{"formula": "CuAu₃ (100) surface", "sg": "I4/mmm", "case": "film 7.9 angstroms in thickness", "xc": "PBEsol", "theoretical band gap [eV]": 0.00, "expt.": "bulk CuAu3 (ordered L1_2, Pm-3m): band gap = 0 eV (metallic, no gap)"}
{"formula": "K2Ni4TeSe3", "sg": "Amm2", "xc": "HSE06", "theoretical band gap [eV]": 0.00}